Calculated properties

1. Ge3 S2 Se2 Sn1 (No. 160), (11-20)-oriented surface, 7.8 Å film: HSEsol calculated VBM–CBM gap 1.23 eV
2. V4Rh (C2/m), (001) surface, 15.7 Å film: HISS calculated VBM–CBM gap 0.00 eV
3. Hf2 Te6 Ti1 (No. 12), atomically thin sheet, 2 layers: HSE06+D3(BJ) calculated VBM–CBM gap 0.00 eV
4. Ag2 Ca1 Se4 Si1 (No. 23), (100)-oriented surface, 7.0 Å film: DFT-HSE06 (remark: doubtful: the cells may differ in a second way, such as a distortion that only some of them made, so their differences needn't come from the stated change) calculated VBM–CBM gap 1.92 eV
5. Ga1 In3 N5 Sc1 (No. 160), (11-20)-oriented surface, 6.9 Å film: HISS calculated VBM–CBM gap 2.34 eV
6. P3 Pd4 Sr2 (No. 119): DFT-r2SCAN calculated VBM–CBM gap 0.00 eV
7. Ca2 Ir1 Nb4 Pt3 (No. 38): DFT-HSE06 (remark: doubtful: it relaxed to a cell whose proportions differ from the given one's by over 8%) calculated VBM–CBM gap 0.00 eV
8. LiBa3SrB3N6 (R-3m): DFT-HSE06 calculated VBM–CBM gap 3.29 eV
9. CrCoP (Pnma), (001) surface, 6.6 Å film: DFT-r2SCAN calculated VBM–CBM gap 0.00 eV
10. ZrIrCoZn (F-43m): DFT-PBEsol calculated VBM–CBM gap 0.00 eV
11. Au5 Co1, slab model of the (101) surface, about 11 Å thick ({331} on the underlying cubic axes), with Ni for the outermost Au: HSE12 calculated VBM–CBM gap 0.00 eV
12. Fe6 Ge1 Si1 (No. 123): MS2 calculated VBM–CBM gap 0.00 eV
13. Co1 Ge1 Ni1 (No. 26), (100)-oriented surface, 9.4 Å film: DFT (LDA) calculated VBM–CBM gap 0.00 eV
14. ScZr2Fe (Pnma): DFT-HSE06 calculated VBM–CBM gap 0.00 eV
15. Mo7 V5 (No. 12): DFT-HSE06 calculated VBM–CBM gap 0.00 eV
16. Bi1 Co1 Cu1 Sn1 (No. 156), (11-20)-oriented surface, 4.1 Å film: DFT-HSE06 calculated VBM–CBM gap 0.00 eV